AlMe2Cl adsorbed on GaAs(110), with one OH on each top Ga and one H on each top As (coverage 0.74 per nm², intact) was studied in r²SCAN+rVV10 (remark: the surface is metastable, as it has a lower form; at best metastable, as a reacted form is lower in r2SCAN+rVV10), where its shortest Al(adsorbate)-O(surface) bond length equals 1.86 Å, its shortest O-H···Cl hydrogen bond length, from surface H to acceptor Cl equals 2.29 Å, its maximum adsorption-induced Al–Cl bond length change equals 0.090 Å and its maximum adsorption-induced Al–C bond length change equals 0.031 Å.

Within r²SCAN+rVV10, AlMeCl2 adsorbed on amorphous Al2O3 with 7.2 OH per nm² (coverage 0.90 per nm², intact) (remark: one small patch, and a learned potential made the glass; the surface is metastable, as it has a lower form) is found to have a shortest Al(adsorbate)-O(surface) bond length of 1.82 Å, a shortest O-H···Cl hydrogen bond length, from surface H to acceptor Cl of 2.15 Å, a maximum adsorption-induced Al–Cl bond length change of 0.100 Å, a maximum adsorption-induced Al–C bond length change of 0.007 Å and a maximum adsorption-induced C–H bond length change of 0.003 Å.

Within r²SCAN+rVV10, AlCl3 adsorbed on OH-terminated 4H-SiC(0001), with one OH on each top Si atom (coverage 1.02 per nm², intact) (remark: an idealized termination) is found to have a shortest Al(adsorbate)-O(surface) bond length of 2.04 Å, a shortest O-H···Cl hydrogen bond length, from surface H to acceptor Cl of 2.01 Å and a maximum adsorption-induced Al–Cl bond length change of 0.164 Å.

Within r²SCAN+rVV10, AlEt3 adsorbed on bare rutile SnO2(110) (coverage 0.78 per nm², intact) (remark: the gap nearly closes, so it's sensitive to the cell and method; at best metastable, as a reacted form is lower in r2SCAN+rVV10) is found to have a shortest Al(adsorbate)-O(surface) bond length of 1.77 Å, a maximum adsorption-induced Al–C bond length change of 0.317 Å, a largest change in C-C bond length on adsorption of -0.054 Å and a maximum adsorption-induced C–H bond length change of 0.014 Å.

Within r²SCAN+rVV10, AlMeCl2 adsorbed on amorphous SiO2 with 4.1 OH per nm² (coverage 0.69 per nm², intact) (remark: one small patch, and a learned potential made the glass; the surface is metastable, as it has a lower form) is found to have a shortest Al(adsorbate)-O(surface) bond length of 1.87 Å, a shortest O-H···Cl hydrogen bond length, from surface H to acceptor Cl of 2.28 Å, a maximum adsorption-induced Al–Cl bond length change of 0.096 Å, a maximum adsorption-induced Al–C bond length change of 0.005 Å and a maximum adsorption-induced C–H bond length change of 0.003 Å.

Within r²SCAN+rVV10, AlMe2Cl adsorbed on Si0.5Ge0.5(100), with OH on each dimer's Si and H on its Ge, on alternate sides of the row (coverage 0.82 per nm², intact) (remark: one random arrangement of the alloy) is found to have a shortest Al(adsorbate)-O(surface) bond length of 1.92 Å, a shortest O-H···Cl hydrogen bond length, from surface H to acceptor Cl of 2.47 Å, a maximum adsorption-induced Al–Cl bond length change of 0.075 Å and a maximum adsorption-induced Al–C bond length change of 0.031 Å.

Within rev-vdW-DF2, AlMe2(OiPr) adsorbed on Ru(0001), with a quarter layer of O in hcp hollows (2×2) (coverage 0.99 per nm², intact) is found to have a shortest Al(adsorbate)-O(surface) bond length of 1.88 Å.